Computed values

Within GGA-PBEsol, HfV<sub>2</sub>Al<sub>3</sub>In (Fmm2) is found to have a ΔH<sub>f</sub> of -0.21 eV per atom.
NbIr<sub>3</sub>Si<sub>4</sub> (R3) was studied in GGA-PBEsol, where its C<sub>33</sub> equals 245.3 GPa, its C<sub>44</sub> equals 59.78 GPa, its Poisson's ratio (Voigt–Reuss–Hill average) equals 0.322, its polycrystalline longitudinal sound velocity equals 4.315 km/s, its polycrystalline transverse sound velocity equals 2.212 km/s and its θ<sub>D</sub>^el equals 305.9 K.
Within HSEsol, Ba<sub>2</sub>MnTeO<sub>6</sub> (Fm-3m) (remark: not the ground state) is found to have a magnetic moment of 0.50 μB per atom.
Within r2SCAN+rVV10, Pt<sub>7</sub>Ni<sub>2</sub> (P-31m) (under an applied pressure of 7.5 GPa) is found to have a magnetic moment of 0.44 μB per atom.
Ag3AlGa2O6 (C2/m) (on the lattice of Na3AlGa2O6) was studied in r²SCAN, where its lowest optical phonon frequency at Γ (imaginary shown as negative) equals 77.33 cm^-1, its orientationally averaged electronic relative permittivity ε<sub>r</sub>,∞ equals 4.977 and its n<sub>∞</sub> (orientational average) equals 2.231.
Mo2Sn3Pb (Fmm2) was studied in r²SCAN, where its V/N equals 21.3 Å3/atom.
Co3CuAl2 (P4mm) was studied in HSE (remark: doubtful: it relaxed to a cell whose proportions differ from the given one's by over 8%; without LO-TO splitting), where its maximum zone-center phonon frequency (no LO-TO splitting) equals 305 cm^-1.
Within HSE03, Sc<sub>2</sub>Te (P4/nmm) (remark: doubtful: it relaxed to a cell whose proportions differ from the given one's by over 8%) is found to have an electronic DOS in a window of about ±0.2 eV centered on the Fermi energy of 0.606 states/eV per atom, a Voigt–Reuss–Hill shear modulus of 25.03 GPa, a Hill Young's modulus E<sub>H</sub> of 58.03 GPa, a C<sub>11</sub> of 105.8 GPa, a C<sub>12</sub> of 43.55 GPa and a C<sub>13</sub> of 15.93 GPa.
Sr2IrRhN2 (Pmmm) was studied in r²SCAN, where its electronic DOS in a window of about ±0.2 eV centered on the Fermi energy equals 0.316 states/eV per atom, its intraband plasma frequency ω<sub>p</sub> (isotropic average) equals 5.365 eV and its orientationally averaged ρλ figure of merit equals 14.21 10⁻¹⁶ Ω m².
Sc<sub>2</sub>GaAlN<sub>4</sub> (I-4) (+2.4% (001) biaxial strain) was studied in r²SCAN, where its strain energy per atom equals 4.982 meV atom⁻¹ and its mean biaxial stress (tension positive) equals 2.495 GPa.
Li2AuAs (P63/mmc) was studied in DFT-LDA, where its ΔH<sub>f</sub> equals -0.59 eV per atom.
Hf4Mn (I4/m) was studied in PET-OMat-S (machine-learned potential), where its ΔH<sub>f</sub> equals -0.06 eV per atom.